Compound	Symmetry	Theory	Result
Zn2P2Se6	C2/m	r²SCAN+rVV10	heat of formation -0.4 eV/atom
Ga3Pt5	Cmmm	DFT (r2SCAN)	reflectivity (450 nm) 58 %; reflectivity (550 nm) 52 %; reflectivity (633 nm) 50 %; reflectivity (650 nm) 50 %
BaNiP2Rh	I-4m2	DFT (r2SCAN)	3p-projected electron count per P site in the occupied bands 4.0; DOS-weighted average of E − E_F over occupied P 3p states -4.21 eV
AuC2STi4	P-6m2	DFT (r2SCAN)	closest Ti–C contact distance 2.13 Å; closest Ti–S contact distance 2.48 Å; closest Ti–Au contact distance 2.86 Å
Cu3Pd4Y	P4/mmm	DFT (r2SCAN)	average Bader volume per Y atom 13.1 Å³; average Bader volume per Pd atom 17.5 Å³; average Bader volume per Cu atom 12.2 Å³
platinum	Fm-3m	DFT (r2SCAN)	5d-projected electron count per Pt site in the occupied bands 8.9; DOS-weighted average of E − E_F over occupied Pt 5d states -3.41 eV
RbCmCl4	P-1	r²SCAN+rVV10 shifted to the HSE06 gap	refractive index for 589 nm light polarised at an angle of 29° to the b-axis 1.73; refractive index at 589 nm for light polarized at 39° to a 1.75; refractive index at 589 nm at 14° to the c axis 1.77
In3Pd12Pt	P4/mmm	DFT (r2SCAN)	plasma energy ħω_p 3.62 eV; root mean square (RMS) electron velocity on the Fermi surface 2.98 ×10⁵ m/s; ρ_0λ product 13.8 ×10⁻¹⁶ Ω m²; lowest free-carrier plasma energy 2.91 eV; largest intraband plasma frequency 3.93 eV; ρ_0λ along the best axis 11.9 ×10⁻¹⁶ Ω m²
NaP2S6Sc	Fdd2	r²SCAN shifted to the HSE06 gap	index of refraction for a-polarized light (589 nm) 2.15; index of refraction along b at a wavelength of 589 nm 2.23; refractive index along the c axis at 589 nm 2.34
Cs4IrO5	I4	DFT (r2SCAN)	mean local plus induced spin moment per Ir atom 3 μB
BrHIY	R3m	r²SCAN+rVV10	size of the Br NMR quadrupolar coupling C_Q 24.5 MHz; Br NQR frequency ν_NQR (highest line) 12.2 MHz
C4H16As2N2O8	P21/c	r²SCAN+rVV10	4p-projected electron count per As site in the occupied bands 1.2; centroid of the occupied As 4p PDOS (E_VBM = 0) -4.29 eV; 2p-projected electron count per O site in the occupied bands 5.0; centroid of the occupied O 2p PDOS (E_VBM = 0) -2.12 eV; 2p-projected electron count per N site in the occupied bands 3.7; centroid of the occupied N 2p PDOS (E_VBM = 0) -6.18 eV